r2SCAN meta-GGA predicts that polar orthorhombic (Pca21) HfO2 with Ce on 6.25% of the cation sites ((001) film at -1% biaxial strain, one quasi-random Hf30Ce2O64 cell, single domain, axis 1 the long one and 3 along the polarization as counted from fluorite) (remark: not checked against measurements) has an elastic stiffness C11 of 415 GPa, an elastic stiffness C22 of 414 GPa, an elastic stiffness C33 of 417 GPa, an elastic stiffness C23 of 146 GPa, an elastic stiffness C13 of 129 GPa and an elastic stiffness C12 of 173 GPa. RPBE ΔSCF on r2SCAN+rVV10 geometries gives a surface Al atom (bonded to 6 Ru and 4 Al, and to Cl of the adsorbate; 0.1 Å below the adsorbate-free surface's top heavy atom; one of 2 alike) beside reacted InCl3 (split into ClIn (on Ru) and 2 × Cl (on Al and Ru)) on pristine RuAl (110) facet (adsorbate coverage of 1.00 per nm²) (remark: its lab check passed, but had no case like this; other products may be lower) an Al 2p3/2 CLS relative to the substrate component of 0.64 eV. DFT-LDA gives orthorhombic Pca2₁ ZrO2 with Ge on 12.5% of cation sites, the dopants ordered in consecutive neighbouring cation planes perpendicular to the polar phase's a axis (unstrained Zr28Ge4O64 supercell) (remark: not checked against measurements) a one third of the trace of the optical dielectric tensor of 5.43. r2SCAN+rVV10 gives the reaction Hf(hfac)* + Hhfac(g) → Hf(hfac)2* + H* (on O) at a top Hf atom (originally bonded to 5 O) on clean amorphous HfO2 surface (periodic surface cell, 1.19 nm² in area) (remark: not checked against measurements; a state may be metastable; crowded by its periodic images; one patch of a glass that a learned potential made) a reaction energy of the ligand's uptake of -1.48 eV. LC-ωPBE-D3(BJ)/SMD//B3LYP-D4 gives the aqueous cleavage of the Si-Si bond of Si(SiH3)3-SiH3 (a cluster model of silicon) by HF2⁻ (3 further explicit waters, etchant at 1 mol/L, associative path) (remark: this method missed its lab check) an overall free-energy barrier ΔG‡ (25 °C, largest climb from the reactants or any earlier minimum) of 151.5 kJ mol⁻¹ and a log10 of the Eyring rate constant per bond (s⁻¹) at 25 °C and 1 M etchant of -13.8. ωB97M-V//ωB97X-D3(BJ) gives gaseous TaH2Cl (name: chlorodihydridotantalum) a lowest-energy spin multiplicity of 3. r2SCAN ΔSCF on r2SCAN+rVV10 geometries predicts that a surface Al atom (bonded to F and 3 N; 1.8 Å below the surface's top heavy atom; one of 6 alike) of AlN(0001) with 3/4 ML of F (1 ML = one per top-layer Al atom) (remark: its lab check passed, but had no case like this; the slab has an unscreened polarization field) has an Al 2p3/2 XPS shift due to final-state effects, measured from the substrate's own peak of 0.34 eV. PBE0-D3(BJ) gives the gas-phase reaction Ti(NMe2)3(NSi2H6) → Ti(NMe2)3 + NSi2H6 (NSi2H6: disilylamido) a Ti-L bond length in the reactant (L = leaving ligand, bound through N) of 1.939 Å, a summed Wiberg-Mayer bond order to the departing ligand of 0.82, a relaxed force constant of the dissociating bond of 239 N/m, a net Bader charge on the leaving group in the reactant of -0.62 e and a non-ZPE-corrected dissociation energy to fragments in their unrelaxed geometries of 462 kJ mol⁻¹. ωB97X-D3(BJ) gives gaseous InMe2(NH2) (name: amidodimethylindium) a zero-point energy of 2.612 eV. harmonic transition-state theory on r2SCAN+rVV10//rev-vdW-DF2 gives *BCl3 → *BCl2 + *Cl on Mo(321) predosed with boron to 23.4 atoms nm⁻² (slab area 1.11 × 10⁻¹⁴ cm² per cell) (remark: the same calculation in rev-vdW-DF2 missed its lab check on clean surfaces' barriers; the surface itself rearranges; the layer rearranges into a lower form than its reference; the layer has a lower arrangement that the search missed; the saddle has no imaginary mode on a rigid slab; counts from the reactant's rearranged layer) a log₁₀(k_−1/s⁻¹), reverse step, per site with θ = 1 for each reacting adsorbate, T = 300 °C of 9.7. r2SCAN+rVV10 predicts that a freestanding (011)-oriented Hf0.5Zr0.5O2 thin film 8 cation layers thick, cut from the ferroelectric orthorhombic Pca2_1 phase (c-axis polarization, plane-by-plane Hf/Zr alternation, top and bottom each with 3 × (2 F in place of one O) per 37 Å² cell) (remark: not checked against measurements) has an avg. bond length (cation layer no. 1 from the +P surface) of 2.057 Å, an avg. bond length (cation layer no. 2 from the +P surface) of 2.149 Å, an avg. bond length (cation layer no. 3 from the +P surface) of 2.130 Å, an avg. bond length (cation layer no. 4 from the +P surface) of 2.130 Å, an avg. bond length (cation layer no. 5 from the +P surface) of 2.128 Å and an avg. bond length (cation layer no. 6 from the +P surface) of 2.125 Å. rev-vdW-DF2 on r2SCAN+rVV10 geometries gives the reaction Si-N + HCl → Si-Cl + H-N of one molecule with one Si-N bond in hydrogenated amorphous silicon carbonitride (SiCN:H) with 39% H (modelled as Si36N22C28H54) (at one 1.77 Å bond picked as typical, with the attacked Si bonded to 3 N and 1 C, and the leaving N to 3 Si at angles of 118° and 122° to the bond) (remark: barely checked against measurements; the glass is a bond-switching model; probably about 0.2 eV too low, to judge by coupled cluster on molecules; the highest of 2 saddles) a ΔE‡ (relative to the separated gas molecule and glass) of 0.27 eV.